Computed values

Task: estimate the DFT-HSE06 result for SrMnB₂O₅ (Pbca).
Answer: theoretical band gap 5.19 eV

Task: estimate the r2SCAN+rVV10 result for Ba₄BiI₃ (P2/c).
Answer: theoretical band gap 0.00 eV